First-principles data

[r2SCAN+U] trigonal Li3MnScO3F2 [P3m1, No. 156]: D_calc = 3.41 g/cm³, decomposition energy ΔE_d (compound minus competing phases) = 64 meV/atom
[DFT (r2SCAN)] RuIO6 [R-3]: calculated minimum direct band gap = 0.22 eV
[DFT (r2SCAN)] cubic Co2AlSi [Fm-3m, No. 225]: ΔH_f = -0.52 eV per atom
[DFT (r2SCAN)] trigonal U7As2N10 [P-3m1, No. 164]: largest site-resolved magnetic moment = 0.94 μ_B, volume magnetization μ_0M = 0.25 T, abs((N_↑ − N_↓)/(N_↑ + N_↓)) at E_F = 100 %, energy advantage of parallel spin alignment over the best alternative arrangement = 7 meV per magnetic atom
[DFT (r2SCAN)] Gd2AgAu2 [Immm]: calculated energy gap = 0.00 eV
[DFT (r2SCAN)] orthorhombic VMnSi4 [Cmmm, No. 65]: ΔH_f = -0.32 eV per atom
[r2SCAN+rVV10] hexagonal iron trichloride [P63/mcm, No. 193]: D_calc = 2.86 g/cm³, decomposition energy ΔE_d (compound minus competing phases) = 56 meV/atom, cohesive energy E_c = 3.31 eV per atom; vs experiment: FeCl3 (R-3): density = 2.898 g/cm³ (298 K), cohesive energy = 3.05 eV per atom (heats of formation)
[DFT (r2SCAN)] monoclinic KRuSe2 [C2/c, No. 15]: largest site-resolved magnetic moment = 1.00 μ_B, volume magnetization μ_0M = 0.00 T, abs((N_↑ − N_↓)/(N_↑ + N_↓)) at E_F = 0.0 %, energy advantage of parallel spin alignment over the best alternative arrangement = -16 meV per magnetic atom
[the learned potential PET-MAD, at its own relaxed structure and not DFT's] Sc2IrPtGe2 [Pnma]: MLIP-relaxed volume = 16.96 Å3/atom, E_f (MLIP energies, MLIP-relaxed geometries) = -1.041 eV per atom, ML-potential decomposition energy (negative if stable, all structures relaxed with the same potential) = 61 meV/atom
[DFT (r2SCAN)] tetragonal Sr2Ta3O9 [P4/mmm, No. 123]: D_calc = 7.56 g/cm³, decomposition energy ΔE_d (compound minus competing phases) = 28 meV/atom, cohesive energy E_c = 7.03 eV per atom, Fermi-level density of states = 0.22 per eV per atom
[r2SCAN+rVV10] MgNiO2(OH)2 [P21/c]: cell volume per atom = 7.4 Å3/atom
[r2SCAN+U] MnHfF6 [Pmn21], gap: HSE06, wavelength: 589, thickness: 500: calculated E_P at the smallest direct gap = 0.01 eV
[DFT (r2SCAN)] monoclinic Cs2LiOsO6 [Cm, No. 8]: net spin moment = 0.00 μB per atom
[DFT (PBE)] Ba2EuMg3Ag3 [Amm2]: D_calc = 5.08 g/cm³, decomposition energy ΔE_d (compound minus competing phases) = 1 meV/atom, cohesive energy E_c = 2.22 eV per atom, Fermi-level density of states = 0.88 per eV per atom
[DFT (r2SCAN)] TlBa2SbO6 [P-3m1]: ΔH_f = -2.07 eV per atom
[DFT (r2SCAN)] LiSrGaN2 [P2/m]: ΔH_f = -0.70 eV per atom